Simulation summary

At the harmonic transition-state theory on RPBE//rev-vdW-DF2 level, the dissociation of adsorbed CH₃CH(CH₂)NCHCH into adsorbed CH₃CH(CH)NCHCH and H on Ni/Si-terminated NiSi(010) (b < a < c setting) shows a log10 of the forward rate constant in s⁻¹ (200 °C) of -0.1, a log10 of the forward rate constant in s⁻¹ (300 °C) of 2.2, a log10 of the forward rate constant in s⁻¹ (400 °C) of 3.9 and a log10 of the backward rate constant in s⁻¹ (300 °C, per site at unit coverages) of 6.7. According to harmonic transition-state theory on rev-vdW-DF2, SiH₂I₂(ads) → SiH₂I(ads) + I(ads) on Si-terminated TaSi₂(101̄2) at an I precoverage of 6.5 nm⁻² (simulation cell of 1.53 nm² in the surface plane) (remark: this method missed its lab check on clean surfaces' barriers; the surface itself rearranges; an adsorbed state may be short-lived; it may split as it lands; the barrier may be far too high, as the path may not begin at the reactant's lowest pose; the layer rearranges into a higher form than its reference, and a lower one may exist; the search may have missed a lower arrangement of the layer) has a log10 of the forward rate constant in s⁻¹ (200 °C) of -11.8, a log10 of the forward rate constant in s⁻¹ (300 °C) of -7.6 and a log10 of the forward rate constant in s⁻¹ (400 °C) of -4.7. At the harmonic transition-state theory on r²SCAN+rVV10//rev-vdW-DF2 level, splitting of chemisorbed HCHO into adsorbed CH₂ and an oxygen adatom on Al-terminated NiAl(100) (remark: the same calculation in rev-vdW-DF2 missed its lab check on barriers) shows a log10 of the forward rate constant in s⁻¹ (200 °C) of 5.6, a log10 of the forward rate constant in s⁻¹ (300 °C) of 7.0, a log10 of the forward rate constant in s⁻¹ (400 °C) of 8.0, a log10 of the backward rate constant in s⁻¹ (300 °C, per site at unit coverages) of -5.6 and a log10 of the reaction probability per collision from the gas (300 °C) of 0.0. At the harmonic transition-state theory on r²SCAN+rVV10//rev-vdW-DF2 level, the reaction AlCl2* + CuI* → AlCl2I* + Cu* on Al/Cu-terminated η2-CuAl(001) (axes b < c < a) (remark: the same calculation in rev-vdW-DF2 missed its lab check on barriers; the saddle is only one stage's, and another may be higher; DFT didn't follow the whole path) shows a log10 of the forward rate constant in s⁻¹ (200 °C, per site at unit coverages) of 7.0, a log10 of the forward rate constant in s⁻¹ (300 °C, per site at unit coverages) of 8.0, a log10 of the forward rate constant in s⁻¹ (400 °C, per site at unit coverages) of 8.6 and a log10 of the backward rate constant in s⁻¹ (300 °C, per site at unit coverages) of 12.1. At the harmonic transition-state theory on RPBE//rev-vdW-DF2 level, N₂O* → N₂* + O* on Rh(111) precovered with 3.0 PF₃/nm² (simulation cell of 1.01 nm² in the surface plane) shows a log10 of the forward rate constant in s⁻¹ (200 °C) of 6.9, a log10 of the forward rate constant in s⁻¹ (300 °C) of 7.8, a log10 of the forward rate constant in s⁻¹ (400 °C) of 8.4, a log10 of the backward rate constant in s⁻¹ (300 °C, per site at unit coverages) of -11.7 and a log10 of the reaction probability per collision from the gas (300 °C, if the layer doesn't block it) of -7.7. At the harmonic transition-state theory on RPBE//rev-vdW-DF2 level, the reaction Ni(CH₂CHCH₂)* + H* → Ni* + CH₃CHCH₂* on Ni(111) (remark: the saddle is only one stage's, and another may be higher; DFT didn't follow the whole path) shows a log10 of the forward rate constant in s⁻¹ (200 °C, per site at unit coverages) of 0.6, a log10 of the forward rate constant in s⁻¹ (300 °C, per site at unit coverages) of 2.7, a log10 of the forward rate constant in s⁻¹ (400 °C, per site at unit coverages) of 4.1 and a log10 of the backward rate constant in s⁻¹ (300 °C, per site at unit coverages) of 9.5. According to harmonic transition-state theory on RPBE//rev-vdW-DF2, the surface step Ti(CH₃)Cl₃* + H* → TiCl₃* + CH₄* on the Si/Ti-terminated (0001) face of Ti₅Si₃ (remark: the program warned about an electronic state; a much lower path may exist) has a log10 of the forward rate constant in s⁻¹ (200 °C, per site at unit coverages) of -8.7, a log10 of the forward rate constant in s⁻¹ (300 °C, per site at unit coverages) of -4.9, a log10 of the forward rate constant in s⁻¹ (400 °C, per site at unit coverages) of -2.2 and a log10 of the backward rate constant in s⁻¹ (300 °C, per site at unit coverages) of -8.5. According to harmonic transition-state theory on optB88-vdW//rev-vdW-DF2, the reaction Mo(CH2CHCH2)Cp(CO)2* → Mo(CH2CHCH2)(CO)2* + (Cp)* on Mo(321) precovered with 10.8 NH per nm² (simulation cell of 1.67 nm² in the surface plane) (remark: the same calculation in rev-vdW-DF2 missed its lab check on clean surfaces' barriers; an adsorbed state may be short-lived; it may split as it lands; the path may rise further; only an estimate, as no saddle converged; may be too fast, as any rise to the separated fragments isn't counted) has a log10 of the forward rate constant in s⁻¹ (200 °C) of -7.2, a log10 of the forward rate constant in s⁻¹ (300 °C) of -3.8 and a log10 of the forward rate constant in s⁻¹ (400 °C) of -1.4. According to harmonic transition-state theory on rev-vdW-DF2, the reaction Ti(CH3)* → Ti(CH2)* + H* on Si/Ti-terminated C54-TiSi2(131) (axes a < b < c) (remark: this method missed its lab check on barriers) has a log10 of the forward rate constant in s⁻¹ (200 °C) of 3.1, a log10 of the forward rate constant in s⁻¹ (300 °C) of 4.7, a log10 of the forward rate constant in s⁻¹ (400 °C) of 5.9 and a log10 of the backward rate constant in s⁻¹ (300 °C, per site at unit coverages) of 9.2. According to harmonic transition-state theory on r²SCAN+rVV10//rev-vdW-DF2, the reaction Hf(N(CH3)2)Cp(NH)* → Hf(N(CH3)2)(Cp)* + NH* on Hf/N-terminated HfN(100) (remark: the same calculation in rev-vdW-DF2 missed its lab check on barriers) has a log10 of the forward rate constant in s⁻¹ (200 °C) of -8.6, a log10 of the forward rate constant in s⁻¹ (300 °C) of -4.8, a log10 of the forward rate constant in s⁻¹ (400 °C) of -2.2 and a log10 of the backward rate constant in s⁻¹ (300 °C, per site at unit coverages) of 8.1. According to harmonic transition-state theory on r²SCAN+rVV10//rev-vdW-DF2, dissociation of adsorbed RuCl₄ into RuCl₃* and Cl* on Al-terminated RuAl(100) bearing 4.7 C₂H₅ per nm² (simulation cell of 1.07 nm² in the surface plane) (remark: the same calculation in rev-vdW-DF2 missed its lab check on clean surfaces' barriers; the layer rearranges into a higher form than its reference, and a lower one may exist; the barrier may be too high, as the path starts above the reactants' lowest state; may be too fast, as any rise to the separated fragments isn't counted; may be bound too weakly, as this method favours another spin) has a log10 of the forward rate constant in s⁻¹ (200 °C) of 5.6, a log10 of the forward rate constant in s⁻¹ (300 °C) of 7.0 and a log10 of the forward rate constant in s⁻¹ (400 °C) of 8.0. According to harmonic transition-state theory on optB88-vdW//rev-vdW-DF2, CH₃CH₂OH* → CH₃CHOH* + H* on Ir(111) precovered with 2.9 PF₃/nm² (simulation cell of 1.03 nm² in the surface plane) (remark: the same calculation in rev-vdW-DF2 missed its lab check on clean surfaces' barriers) has a log10 of the forward rate constant in s⁻¹ (200 °C) of 6.4, a log10 of the forward rate constant in s⁻¹ (300 °C) of 7.6, a log10 of the forward rate constant in s⁻¹ (400 °C) of 8.4 and a log10 of the backward rate constant in s⁻¹ (300 °C, per site at unit coverages) of 5.7. At the harmonic transition-state theory on rev-vdW-DF2 level, the reaction CH3CH2OH* → CH2CH2OH* + H* on Ru(0001) precovered with 2.9 PF3 per nm² (1.02 nm² cell) (remark: this method missed its lab check on clean surfaces' barriers) shows a log10 of the forward rate constant in s⁻¹ (200 °C) of 7.2, a log10 of the forward rate constant in s⁻¹ (300 °C) of 8.1, a log10 of the forward rate constant in s⁻¹ (400 °C) of 8.7 and a log10 of the backward rate constant in s⁻¹ (300 °C, per site at unit coverages) of 6.3. At the harmonic transition-state theory on RPBE//rev-vdW-DF2 level, the reaction Si2Cl6* → 2 SiCl3* on Co/Si-terminated CoSi(100) precovered with 2.6 Me-amd per nm² (1.56 nm² cell, Me-amd: N,N'-dimethylacetamidinate) (remark: the barrier may be too high, as the path starts above the reactants' lowest state; the barrier may be too low, as DFT didn't follow the whole path; may be too fast, as any rise to the separated fragments isn't counted; the reactant is unbound in this method, so this means little) shows a log10 of the forward rate constant in s⁻¹ (200 °C) of 7.5, a log10 of the forward rate constant in s⁻¹ (300 °C) of 8.7 and a log10 of the forward rate constant in s⁻¹ (400 °C) of 9.5. At the harmonic transition-state theory on RPBE//rev-vdW-DF2 level, the elementary step Al(CH₃)₃* → Al(CH₃)₂* + CH₃* on IrAl(110) (Al/Ir termination) precovered with 2.9 PF₃ per nm² (simulation cell of 1.02 nm² in the surface plane) (remark: a bond is so stretched that an adsorbate may be little more than its pieces; an adsorbed state may be short-lived; no saddle, as the path falls straight to the products; the reactant is unbound in this method, so this means little) shows a log10 of the forward rate constant in s⁻¹ (200 °C) of 12.5, a log10 of the forward rate constant in s⁻¹ (300 °C) of 12.7 and a log10 of the forward rate constant in s⁻¹ (400 °C) of 12.9. According to harmonic transition-state theory on rev-vdW-DF2, the reaction SiI2CH3* → CH3* + SiI2* on Si-terminated Mo5Si3(110) (remark: this method missed its lab check on barriers) has a log10 of the forward rate constant in s⁻¹ (200 °C) of 0.0, a log10 of the forward rate constant in s⁻¹ (300 °C) of 2.2, a log10 of the forward rate constant in s⁻¹ (400 °C) of 3.8 and a log10 of the backward rate constant in s⁻¹ (300 °C, per site at unit coverages) of 0.3. At the harmonic transition-state theory on r²SCAN+rVV10//rev-vdW-DF2 level, the reaction Ni(CH2CHCH2)(Cp)* → Ni(cyclo[CCHCHCHCH])(CH2CHCH2)* + H* on Si-terminated NiSi2(111) precovered with 15.6 Ni per nm² (simulation cell of 1.15 nm² in the surface plane) (remark: the same calculation in rev-vdW-DF2 missed its lab check on clean surfaces' barriers; may be too fast, as any rise to the separated fragments isn't counted) shows a log10 of the forward rate constant in s⁻¹ (200 °C) of 3.5, a log10 of the forward rate constant in s⁻¹ (300 °C) of 5.2, a log10 of the forward rate constant in s⁻¹ (400 °C) of 6.5 and a log10 of the reaction probability per collision from the gas (300 °C) of 0.0. At the harmonic transition-state theory on optB88-vdW//rev-vdW-DF2 level, the reaction Hf(MeCp)2* + H* → Hf(MeCp)* + MeCpH* on Si-terminated HfSi(210) (axes b < c < a) (MeCpH: 1-methylcyclopentadiene) (remark: the same calculation in rev-vdW-DF2 missed its lab check on barriers; a lower minimum lies just before the saddle; only an estimate, as no saddle converged) shows a log10 of the forward rate constant in s⁻¹ (200 °C, per site at unit coverages) of 6.9, a log10 of the forward rate constant in s⁻¹ (300 °C, per site at unit coverages) of 8.0 and a log10 of the forward rate constant in s⁻¹ (400 °C, per site at unit coverages) of 8.8. According to harmonic transition-state theory on r²SCAN+rVV10//rev-vdW-DF2, CH₃CCHCCH₃* → CH₃CCHCCH₂* + H*, Al/Cu-terminated θ-CuAl₂(101) (remark: the same calculation in rev-vdW-DF2 missed its lab check on barriers; the surface itself rearranges) has a log10 of the forward rate constant in s⁻¹ (200 °C) of 5.1, a log10 of the forward rate constant in s⁻¹ (300 °C) of 6.5 and a log10 of the forward rate constant in s⁻¹ (400 °C) of 7.5. According to harmonic transition-state theory on r²SCAN+rVV10//rev-vdW-DF2, the reaction Ti(CH3)(NH3)Cp2* → Ti(NH3)Cp2* + CH3* on N/Ti-terminated TiN(100) (remark: the same calculation in rev-vdW-DF2 missed its lab check on barriers; only an estimate, as no saddle converged) has a log10 of the forward rate constant in s⁻¹ (200 °C) of 7.4, a log10 of the forward rate constant in s⁻¹ (300 °C) of 8.4, a log10 of the forward rate constant in s⁻¹ (400 °C) of 9.1 and a log10 of the backward rate constant in s⁻¹ (300 °C, per site at unit coverages) of 5.6. According to harmonic transition-state theory on RPBE//rev-vdW-DF2, the reaction Sc(acac)3* → Sc(CH3C(O)CHC(CH2)O)(acac)2* + H* on Al/Sc-terminated Al3Sc(111) precovered with 10.3 Sc per nm² (2.03 nm² cell, acac: acetylacetonate) (remark: the surface itself rearranges; it may split as it lands; may be too fast, as any rise to the separated fragments isn't counted) has a log10 of the forward rate constant in s⁻¹ (200 °C) of 7.0, a log10 of the forward rate constant in s⁻¹ (300 °C) of 8.0 and a log10 of the forward rate constant in s⁻¹ (400 °C) of 8.8. At the harmonic transition-state theory on r²SCAN+rVV10//rev-vdW-DF2 level, SiH₃Cl* → SiH₂Cl* + H* on O-precovered, Si-terminated Mo₃Si(110) (17.0 O/nm²) (simulation cell of 1.35 nm² in the surface plane) (remark: the same calculation in rev-vdW-DF2 missed its lab check on clean surfaces' barriers; the surface itself rearranges; the layer rearranges into a lower form than its reference; it may split as it lands; the layer has a lower arrangement that the search missed; counts from the reactant's rearranged layer; the top may be too high, as its layer is in a higher form than the reactant's; the search may have missed a lower arrangement of the layer; may include a further rebuilding of the surface; only an estimate, as no saddle converged) shows a log10 of the forward rate constant in s⁻¹ (200 °C) of -38.0, a log10 of the forward rate constant in s⁻¹ (300 °C) of -29.4 and a log10 of the forward rate constant in s⁻¹ (400 °C) of -23.4. At the harmonic transition-state theory on rev-vdW-DF2 level, the reaction Al(CH3CH(CH2)CH3)(CH3O)* → Al(CH3CH(CH2)CH3)* + CH3O* on Al-terminated D023-ZrAl3(110) (remark: this method missed its lab check on barriers) shows a log10 of the forward rate constant in s⁻¹ (200 °C) of 6.0, a log10 of the forward rate constant in s⁻¹ (300 °C) of 7.1, a log10 of the forward rate constant in s⁻¹ (400 °C) of 7.9 and a log10 of the backward rate constant in s⁻¹ (300 °C, per site at unit coverages) of 8.8. At the harmonic transition-state theory on optB88-vdW//rev-vdW-DF2 level, the reaction Pt(CH3)2(CO)2* → Pt(CH3)(CO)2* + CH3* on Si-terminated PtSi(011) (axes b < a < c) precovered with 15.8 Si per nm² (simulation cell of 1.58 nm² in the surface plane) (remark: the same calculation in rev-vdW-DF2 missed its lab check on clean surfaces' barriers; the surface itself rearranges; the barrier may be too high, as the path starts above the reactants' lowest state; the search may have missed a lower arrangement of the layer; may be too fast, as any rise to the separated fragments isn't counted) shows a log10 of the forward rate constant in s⁻¹ (200 °C) of 4.7, a log10 of the forward rate constant in s⁻¹ (300 °C) of 5.9 and a log10 of the forward rate constant in s⁻¹ (400 °C) of 6.8.